Calculated properties

Task: estimate the DFT-r2SCAN result for Ca replacing Hf next to W replacing Hf (Ca_Hf–W_Hf) in monoclinic hafnium dioxide in No. 14 (defect charge of 0).
Answer: Bader effective charge of an individual O atom at a distance of 3.2 Å from the defect center -1.35 e, Bader effective charge of an individual O atom at a distance of 3.3 Å from the defect center -1.28 e, Bader effective charge of an individual O atom at a distance of 3.5 Å from the defect center -1.34 e, Bader effective charge of an individual O atom at a distance of 3.7 Å from the defect center -1.29 e, Bader effective charge of an individual O atom at a distance of 4.0 Å from the defect center -1.35 e and Bader effective charge of an individual Hf atom at a distance of 4.4 Å from the defect center 2.65 e